First-principles data

single W atom adsorbed on the Rh(111) surface at a biaxial tensile strain of 1.5% / transition-state theory on PBEsol (remark: not checked against measurements) / jump rate per path along the easiest diffusion direction at 25 °C: 31000 s⁻¹ / jump rate per path along the easiest diffusion direction at 100 °C: 1.2e+06 s⁻¹ / jump rate per path along the easiest diffusion direction at 250 °C: 8.1e+07 s⁻¹ / jump rate per path along the easiest diffusion direction at 400 °C: 8.3e+08 s⁻¹
single Ag atom adsorbed on the Ir(111) surface at a biaxial tensile strain of 3% / transition-state theory on RPBE with r²SCAN+rVV10's prefactor (remark: not checked against measurements) / jump rate per path along the easiest diffusion direction at 25 °C: 3.3e+10 s⁻¹ / jump rate per path along the easiest diffusion direction at 100 °C: 7e+10 s⁻¹
single Co atom adsorbed on a pseudomorphic Nb bilayer on Mo(110) / transition-state theory on PBEsol with r²SCAN+rVV10's prefactor (remark: not checked against measurements; functionals disagree on its spin; the added element's arrangement is assumed) / jump rate per path along the easiest diffusion direction at 25 °C: 85000 s⁻¹ / jump rate per path along the easiest diffusion direction at 100 °C: 2.4e+06 s⁻¹ / jump rate per path along the easiest diffusion direction at 250 °C: 1.1e+08 s⁻¹ / jump rate per path along the easiest diffusion direction at 400 °C: 8.9e+08 s⁻¹